First-principles data

Task: estimate the MACE-MPA-0 (machine-learned potential) result for Ru substituting for In in thortveitite-type In2Ge2O7 (C2/m) (1 in 6).
Answer: substitution energy 3.1 eV

Task: estimate the MACE-MPA-0 (machine-learned potential) result for Y substituting for Nb (7-fold site) in Nb5Se4 (I4/m) (1 in 15).
Answer: substitution energy -0.6 eV

Q: What does TASK give for the trigonal Be2MgN2(10-11) surface (P-3m1, No. 164) (9.1 Å slab)?
A: The VBM depth below vacuum is 3.8 eV.

Task: estimate the PBEsol result for aluminum substituting for germanium in tetragonal TiZr2GeO8 (I-4, No. 82) (1-in-4 replacement) (remark: doubtful: the moment doesn't fit the electron count, so bands are partly filled on this k-mesh).
Answer: total spin magnetic moment of the cell 0.549 μ_B and largest atomic spin magnetic moment 0.034 μ_B

Q: What does PBEsol give for Pt3Pd3GeSi2 (P3)?
A: The density of electronic states g(E) within roughly 0.4 eV on either side of the Fermi level is 0.213 states/eV per atom.

Task: estimate the PBEsol result for CoRh2Se2S2 (Imma).
Answer: density of electronic states g(E) within roughly 0.4 eV on either side of the Fermi level 0.585 states/eV per atom, Voigt–Reuss–Hill shear modulus 43.56 GPa, VRH Young's modulus 118.7 GPa, maximum zone-centre vibrational frequency of the computational cell 381.8 cm-1, Poisson's ratio (Hill) 0.362 and longitudinal sound velocity vl (polycrystalline) 5.384 km/s

Task: estimate the LDA result for neutral sulfur on the tin site in monoclinic SnPdS4 (C2/m, No. 12) (36-atom host supercell, chemical potentials taken from the elemental phases) (remark: doubtful: it includes the strain energy of another functional's geometry).
Answer: energy of formation 2.5 eV

Task: estimate the HSE06 result for the (10-10) surface of Hf6GaP2 (P-62m) (18.5 Å film) (remark: doubtful: it includes the strain energy of another functional's geometry).
Answer: surface energy γ 1.9 J m⁻²

Q: What does LDA give for rhombohedral Ga2In2N3As (R3m, No. 160)?
A: The density of electronic states g(E) within roughly 0.4 eV on either side of the Fermi level is 0.076 states/eV per atom.

Q: What does MGGAC give for a 2D form of monoclinic Ga2Se5 (C2/m, No. 12) (number of layers: 1)?
A: The calculated minimum direct band gap is 2.484 eV.

Task: estimate the HSE06 result for monoclinic ordered GeMgSe1.5Te0.5 (Cm, No. 8).
Answer: calculated band gap Eg 1.0 eV

Q: What does PET-OMat-S+D3(BJ) (machine-learned potential) give for neutral tin on the lithium site in rhombohedral SnLiAs (R-3m, No. 166) (24-atom host supercell, chemical potentials taken from the elemental phases)?
A: The energy of formation is 2.1 eV.

Q: What does r2SCAN+D3(BJ)+SOC give for the orthorhombic BiSrAs(0 0 1) surface (Cmcm, No. 63) (10.8 Å slab) (remark: doubtful)?
A: The density of electronic states g(E) within roughly 0.2 eV on either side of the Fermi level is 0.468 states/eV per atom.

Task: estimate the HSE06 result for orthorhombic ordered In0.4Al0.6P0.4As0.6 (Imm2, No. 44).
Answer: calculated maximum bandgap in the neighbourhood of the Fermi energy 1.772 eV and calculated highest occupied to lowest unoccupied eigenvalue gap 1.772 eV

Q: What does PET-OMat-S+D3(BJ) (machine-learned potential) give for tetragonal In2AgAsTe2 (I-4m2, No. 119)?
A: The Voigt–Reuss–Hill shear modulus is 15.70 GPa, the VRH Young's modulus is 42.28 GPa, the Poisson's ratio (Hill) is 0.347, the longitudinal sound velocity vl (polycrystalline) is 3.390 km/s, the polycrystalline shear wave velocity is 1.642 km/s and the Debye temperature ΘD from the average sound velocity is 173.5 K.

Q: What does PBEsol give for a (010) surface slab of BiTlRbCs (around 9 Å in thickness, indices relative to the ordered structure's axes, outermost Rb exchanged for K)?
A: The nearest-neighbor distance averaged over all atoms is 3.338 angstrom, the out-of-plane distance between the outermost atoms is 8.099 angstrom and the first-neighbor distance from a substitutional site to the film's host atoms is 3.370 angstrom.